formula	symmetry	system	method	remark	result
Sn2Ge3O8	C2/m	-	r2SCAN	-	V/N 15.0 A^3/atom
HfTiO4	P-421m	-0.5% biaxial strain in the (001) plane	HSE06	-	computed lowest direct bandgap 4.037 eV
ordered Mg0.5Cd0.5O	P4/mmm	-	r2SCAN	-	formation energy from the elements -1.99 eV atom⁻¹
SiBi4Te7	P-3m1	8 GPa	r2SCAN+rVV10	-	lattice parameter along the a axis 4.157 Å; unit-cell parameter c 22.91 Å; crystal density 8.510 g/cm³; mean nearest-neighbor separation 2.959 Å; shortest bond length from Si to its first coordination sphere 2.823 Å; maximum first-shell bond length around silicon 2.823 Å
InCuCoCr	P4/nmm	-	PBEsol	-	V/N 13.5 A^3/atom
SrCu2SiS4	I-42m	-	LDA	-	direction-averaged hole mass mh (harmonic mean) 0.638 m₀
Sc7Ge2Te2	Imm2	-	r2SCAN-L	-	DOS near EF (about ±0.4 eV) 0.971 states/eV per atom
FeHfBC	P4/nmm	(001) biaxial strain, ε∥ = +4.5%, ε⊥ = 0	PBEsol+DMFT	not the ground state	largest paramagnetic-state d-shell local moment at long times 0.981 μ_B; maximum equal-time d-shell moment 1.968 μ_B; quasiparticle mass enhancement 1/Z 2.301
Ti5Sc3N8	R-3m	-	MACE-MPA-0 (machine-learned potential)	-	bulk modulus B0 240 GPa
PdScLiGe	P-43m	biaxially strained by -1.5% in the (111) plane	PBEsol+DMFT	-	computed band gap 0.00 eV
SrLaRu2Pb2	P4mm	-	PET-OMAD-S (machine-learned potential)	-	formation energy from the elements -0.19 eV atom⁻¹
Ru3Co3Ni	I4mm	-	PBEsol	-	lattice parameter along the a axis 2.578 Å; unit-cell parameter c 24.58 Å; crystal density 10.95 g/cm³; mean nearest-neighbor separation 2.488 Å; shortest bond length from Ru to its first coordination sphere 2.522 Å; maximum first-shell bond length around ruthenium 2.655 Å
YReFe4	F-43m	-	BEEF-vdW	-	DOS near EF (about ±0.2 eV) 1.242 states/eV per atom; spin polarization near the Fermi level 41.98 %; highest spin magnetic moment among all atomic sites 2.189 μ_B
Ag2Au4Y	I4/mmm	biaxially strained by +1% in the (001) plane	r2SCAN	-	lattice parameter along the a axis 7.184 Å; unit-cell parameter c 5.309 Å; crystal density 13.24 g/cm³; mean nearest-neighbor separation 2.813 Å; shortest bond length from Au to its first coordination sphere 2.825 Å; maximum first-shell bond length around gold 3.322 Å
C16H30Si2	P-1	at 2 GPa	r2SCAN+D3(BJ)	doubtful	average electron effective mass 3.66 m₀
cinnabar (mercuric sulfide)	-	0.5 GPa	r2SCAN+D3(BJ)	-	direction-averaged hole mass mh (harmonic mean) 1.139 m₀